Simulation summary

| crystal | system | functional | remark | result |
|---|---|---|---|---|
| a-Ga-Zn-O (cation ratio Ga:Zn = 5:1) | O atom (bonded to 2 Ga; to 3 Ga without the defect; 3.70 Å from the defect) at interstitial H (charge -1; as a hydroxyl; nearest metals Ga at 2.4 Å, Ga at 2.5 Å, Ga at 2.5 Å, Ga at 2.6 Å and Zn at 2.6 Å) | HSE06 on r2SCAN geometries | such values missed their lab check; a learned potential made the glass; metals trap two of the electrons; includes a lasting rearrangement of the glass | nuclear quadrupole coupling constant C_Q of ¹⁷O -6.70 MHz |
| amorphous form of Ga₂O₃ | O atom (bonded to 3 Ga; 2.63 Å from the defect) at an O vacancy holding one H (charge +1; as H on metal; the missing O was bonded to 3 Ga; nearest metals Ga at 1.7 Å, Ga at 1.9 Å, Ga at 2.3 Å, Ga at 3.0 Å and Ga at 3.7 Å) | HSE06 on r2SCAN geometries | such values missed their lab check; a learned potential made the glass | nuclear quadrupole coupling constant C_Q of ¹⁷O 6.05 MHz |
| a-Ga-Zn-O (cation ratio Ga:Zn = 1:2) | O atom (bonded to 1 Ga and 2 Zn at 1.84 to 1.92 Å), melt-quench model no. 6, without defects | r2SCAN with semicore states | such values missed their lab check; a learned potential made the glass | nuclear quadrupole coupling constant C_Q of ¹⁷O 3.81 MHz |
| amorphous In-Ga-Zn-O (In:Ga:Zn = 1:3:6) | O atom (neighbours Ga at 1.84 Å (which has 4 O), Zn at 1.87 Å (4 O), Ga at 1.95 Å (3 O); 3.39 Å from the defect) at an O vacancy holding one H (charge -1; as H on metal; the missing O was bonded to 1 Ga and 3 Zn; nearest metals Zn at 1.9 Å, Zn at 2.0 Å, Ga at 2.1 Å, Zn at 2.7 Å and Ga at 2.8 Å) | r2SCAN | such values missed their lab check; a learned potential made the glass; metals trap two of the electrons, and in HSE06 such forms are almost never as stable as charge +1 | nuclear quadrupole coupling constant C_Q of ¹⁷O 4.84 MHz; η (EFG) 0.38 |
| amorphous In-Ga oxide (In:Ga = 1:5) | O atom (bonded to 2 In and 2 Ga at 1.90 to 2.27 Å), defect-free, quenched sample 6 | r2SCAN with semicore states | such values missed their lab check; a learned potential made the glass | nuclear quadrupole coupling constant C_Q of ¹⁷O -3.77 MHz |
| amorphous In-Ga-Zn oxide (In:Ga:Zn = 3:1:2) | O atom (bonded to 2 In and 1 Ga; 3.33 Å from the defect) at an O vacancy with one H 2.8 Å away (charge -1; as H on metal; the missing O was bonded to 1 In, 1 Ga and 2 Zn; the metals nearest to the vacant site are Ga at 1.5 Å, In at 1.8 Å, Zn at 2.7 Å, Zn at 2.9 Å and Zn at 3.0 Å) | r2SCAN | such values missed their lab check; a learned potential made the glass; it may ionize in a larger cell; metals trap two of the electrons, and in HSE06 such forms are almost never as stable as charge +1 | nuclear quadrupole coupling constant C_Q of ¹⁷O 4.89 MHz; η (EFG) 0.25 |
| amorphous In-Ga-Zn-O (In:Ga:Zn = 3:2:1) | O atom (bonded to 2 In and 1 Ga; to 3 In and 1 Ga without the defect; 2.73 Å from the defect) at an O vacancy holding two H (charge 0; as two H on metals; the missing O was bonded to 3 In and 1 Ga; nearest metals In at 2.1 Å, Ga at 2.2 Å, In at 2.4 Å, In at 2.4 Å and Ga at 3.7 Å) | r2SCAN | such values missed their lab check; a learned potential made the glass | nuclear quadrupole coupling constant C_Q of ¹⁷O 4.22 MHz; η (EFG) 0.37 |
| amorphous In-Ga-Zn-O (In:Ga:Zn = 1:2:1) | O atom (bonded to 2 Ga and 1 Zn; 3.24 Å from the defect) at an O vacancy with one H 3.5 Å away (charge -1; as H on metal; the missing O was bonded to 1 In and 2 Ga; the metals nearest to the vacant site are In at 1.5 Å, Ga at 1.7 Å, In at 2.6 Å, Ga at 2.9 Å and Ga at 3.2 Å) | LAK on r2SCAN geometries | such values missed their lab check; a learned potential made the glass; metals trap two of the electrons, and in HSE06 such forms are almost never as stable as charge +1 | nuclear quadrupole coupling constant C_Q of ¹⁷O 3.63 MHz |
| a-In-Zn-O (cation ratio In:Zn = 1:3) | O atom (bonded to 4 Zn; 1.87 Å from the defect) at an O vacancy (charge +2; the missing O was bonded to 4 Zn; nearest metals Zn at 1.5 Å, Zn at 1.9 Å, Zn at 2.8 Å, Zn at 2.9 Å and Zn at 3.0 Å) | HSE06 on r2SCAN geometries | such values missed their lab check; a learned potential made the glass; includes a lasting rearrangement of the glass | nuclear quadrupole coupling constant C_Q of ¹⁷O -2.39 MHz |
| amorphous InGaZnO4 of low density (5.24 g/cm³) | O atom (bonded to 1 In and 2 Ga; to 1 In, 1 Ga and 1 Zn without the defect; 2.75 Å from the defect) at an O vacancy with one H 2.5 Å away (charge -1; as H on metal; the missing O was bonded to 1 In and 2 Zn; the metals nearest to the vacant site are Zn at 1.2 Å, In at 1.9 Å, Zn at 2.8 Å, Ga at 3.1 Å and Ga at 3.4 Å) | r2SCAN | such values missed their lab check; a learned potential made the glass; metals trap two of the electrons, and in HSE06 such forms are almost never as stable as charge +1 | nuclear quadrupole coupling constant C_Q of ¹⁷O 3.89 MHz; η (EFG) 0.72 |
| amorphous In-Ga-Zn oxide (In:Ga:Zn = 2:1:3) | O atom (bonded to 3 In and 1 Zn; 2.96 Å from the defect) at an O vacancy holding one H (charge -1; as H on metal; the missing O was bonded to 2 In and 2 Zn; nearest metals Zn at 1.5 Å, In at 1.7 Å, Zn at 2.1 Å, In at 2.5 Å and In at 3.5 Å) | HSE06 on r2SCAN geometries | such values missed their lab check; a learned potential made the glass; it may ionize in a larger cell; metals trap two of the electrons, and in HSE06 such forms are almost never as stable as charge +1 | nuclear quadrupole coupling constant C_Q of ¹⁷O 2.91 MHz |
| amorphous Ga-Zn oxide (Ga:Zn = 1:1) | O atom (bonded to 1 Ga and 2 Zn; 2.58 Å from the defect) at interstitial H (charge -1; as H on metal; nearest metals Zn at 1.6 Å, Zn at 2.0 Å, Zn at 3.2 Å, Ga at 3.2 Å and Zn at 3.5 Å) | LAK on r2SCAN geometries | such values missed their lab check; a learned potential made the glass; usually not the lowest form at this charge | nuclear quadrupole coupling constant C_Q of ¹⁷O 4.58 MHz |
| a-In-Ga-O (cation ratio In:Ga = 1:2) | O atom (bonded to 1 In and 3 Ga at 1.86 to 2.39 Å), melt-quench model no. 7, without defects | r2SCAN with semicore states | such values missed their lab check; a learned potential made the glass | nuclear quadrupole coupling constant C_Q of ¹⁷O 3.78 MHz |
| amorphous In-Zn oxide (In:Zn = 5:1) | O atom (bonded to 4 In at 2.14 to 2.26 Å), defect-free, quenched sample 6 | r2SCAN with semicore states | such values missed their lab check; a learned potential made the glass | nuclear quadrupole coupling constant C_Q of ¹⁷O 2.52 MHz |
| a-In-Zn-O (cation ratio In:Zn = 1:2) | O atom (bonded to 2 In and 2 Zn; to 2 In and 1 Zn without the defect; 3.84 Å from the defect) at interstitial H (charge -1; as a hydroxyl; nearest metals Zn at 2.3 Å, Zn at 2.4 Å, In at 2.8 Å, Zn at 3.0 Å and In at 3.0 Å) | LAK on r2SCAN geometries | such values missed their lab check; a learned potential made the glass; it may ionize in a larger cell; metals trap two of the electrons, and in HSE06 such forms are almost never as stable as charge +1 | nuclear quadrupole coupling constant C_Q of ¹⁷O 2.22 MHz |
| amorphous In-Ga oxide (In:Ga = 2:1) | O atom (bonded to 4 In; 3.53 Å from the defect) at an O vacancy holding one H (charge +1; as H on metal; the missing O was bonded to 2 In and 1 Ga; nearest metals Ga at 1.9 Å, In at 2.1 Å, In at 2.7 Å, In at 3.3 Å and In at 3.5 Å) | LAK on r2SCAN geometries | such values missed their lab check; a learned potential made the glass | nuclear quadrupole coupling constant C_Q of ¹⁷O -1.68 MHz |
| amorphous In-Ga-Zn-O (In:Ga:Zn = 2:3:1) | O atom (bonded to 2 In and 1 Ga; 3.50 Å from the defect) at interstitial H (charge +1; as a hydroxyl; nearest metals Ga at 2.6 Å, Ga at 2.6 Å, In at 2.7 Å, Zn at 2.8 Å and Ga at 2.8 Å) | LAK on r2SCAN geometries | such values missed their lab check; a learned potential made the glass; includes a lasting rearrangement of the glass | nuclear quadrupole coupling constant C_Q of ¹⁷O 5.32 MHz |
| amorphous In-Ga-Zn oxide (In:Ga:Zn = 5:1:6) | O atom (bonded to 1 In and 3 Zn at 1.91 to 2.06 Å), defect-free, quenched sample 5 | r2SCAN with semicore states | such values missed their lab check; a learned potential made the glass | nuclear quadrupole coupling constant C_Q of ¹⁷O -2.13 MHz |
| amorphous In-Ga-Zn oxide (In:Ga:Zn = 4:1:1) | O atom (neighbours In at 2.05 Å (which has 5 O), In at 2.10 Å (6 O), In at 2.11 Å (5 O); 2.69 Å from the defect) at interstitial H (charge -1; as H on metal; nearest metals In at 1.8 Å, In at 2.1 Å, Zn at 3.0 Å, In at 3.1 Å and In at 3.4 Å) | LAK on r2SCAN geometries | such values missed their lab check; a learned potential made the glass; usually not the lowest form at this charge | nuclear quadrupole coupling constant C_Q of ¹⁷O 4.72 MHz; η (EFG) 0.73 |
| amorphous form of In₂O₃ | O atom (bonded to 4 In at 2.11 to 2.32 Å), melt-quench model no. 5, without defects | r2SCAN with semicore states | such values missed their lab check; a learned potential made the glass | nuclear quadrupole coupling constant C_Q of ¹⁷O 3.05 MHz |
| amorphous In-Ga-Zn-O (In:Ga:Zn = 3:1:1) | O atom (bonded to 2 In, 1 Ga and 1 Zn at 1.89 to 2.39 Å), melt-quench model no. 5, without defects | LAK on r2SCAN geometries | such values missed their lab check; a learned potential made the glass | nuclear quadrupole coupling constant C_Q of ¹⁷O 4.17 MHz |
| amorphous In-Ga oxide (In:Ga = 3:1) | O atom (bonded to 2 In and 1 Ga; 2.53 Å from the defect) at interstitial H (charge -1; as H on metal; nearest metals Ga at 1.7 Å, In at 2.0 Å, Ga at 2.6 Å, In at 3.6 Å and Ga at 3.7 Å) | r2SCAN | such values missed their lab check; a learned potential made the glass; usually not the lowest form at this charge | nuclear quadrupole coupling constant C_Q of ¹⁷O 5.78 MHz; η (EFG) 0.32 |
| a-In-Zn-O (cation ratio In:Zn = 2:1) | O atom (bonded to 3 In and 1 Zn at 1.91 to 2.37 Å), melt-quench model no. 8, without defects | LAK on r2SCAN geometries | such values missed their lab check; a learned potential made the glass | nuclear quadrupole coupling constant C_Q of ¹⁷O 2.67 MHz |
| amorphous In-Ga-Zn-O (In:Ga:Zn = 1:1:2) | O atom (bonded to 1 In, 1 Ga and 2 Zn; 3.26 Å from the defect) at interstitial H (charge +1; as a hydroxyl; nearest metals Zn at 2.4 Å, Zn at 2.6 Å, Zn at 2.8 Å, Ga at 2.9 Å and In at 3.0 Å) | r2SCAN | such values missed their lab check; a learned potential made the glass; includes a lasting rearrangement of the glass | nuclear quadrupole coupling constant C_Q of ¹⁷O 3.05 MHz; η (EFG) 0.75 |